Calculated properties

tetragonal AlInP₂(112) [zincblende (110)] on a tetragonal magnesium germanium arsenide (110) substrate was studied in r2SCAN+rVV10, where its ideal work of separation equals 1.73 J m⁻², its shortest interatomic distance across the interface equals 2.37 Å and its dipole at the interface equals 0.18 eV.

cubic aluminum phosphide (110) on an orthorhombic strontium indate (001) substrate was studied in r2SCAN+rVV10, where its work of separation W_sep equals 1.13 J m⁻², its shortest interatomic distance across the interface equals 1.70 Å and its interfacial dipole energy equals 1.32 eV.

Within r2SCAN+rVV10, R-3c GaF3(10-14) on Amm2 BaTiO3(010) is found to have a work of separation W_sep of 1.98 J m⁻², a shortest interatomic distance across the interface of 1.80 Å and an interfacial dipole energy of 3.00 eV.

Within r2SCAN+rVV10, tetragonal indium(101) on a rhombohedral nickel titanate (0001) substrate (remark: this method failed a lab check: work of separation) is found to have a work of separation W_sep of 1.06 J m⁻².